Simulation summary

At the r2SCAN (on a learned potential's structures, which DFT didn't relax again where its forces were small, with any size correction from that potential's own relaxations) level, CaGeB₂O₆ [No. 148] shows a 3D O vacancy migration barrier of 1.74 eV.